Calculated properties

r2SCAN on HSE06 geometries run on hexagonal La2O3 (P-3m1), interstitial H next to interstitial O, charge 0, spin 1/2, about Cs symmetry, nucleus: La with 7 O at 2.30 to 3.00 Å and 1 H at 2.70 Å, 2.54 Å from the atom with the most spin, mean of 2 alike (remark: this charge is never the stable one; the isotropic part lacks core polarization) finished: isotropic HFCC for lanthanum-139 = -24.0 MHz, anisotropic HF constant b of ¹³⁹La (defined by A∥ = a + 2b) = -0.76 MHz